Calculated properties

Compound & Symmetry & Case & Method & Surface energy per unit area [J/m²] \\
\hline
cesium nitrate & Pmmn, orthorhombic & (201) surface plane & r2SCAN+rVV10 & 0.27 \\
In2CuSe4 & I-4, tetragonal & (123) surface plane & r2SCAN+rVV10 & 0.52 \\